First-principles data

- PbSb2O6-type SrSb2O6 in P-31m, (2-1-12) surface: r²SCAN+rVV10 surface energy γ 1.22 J/m2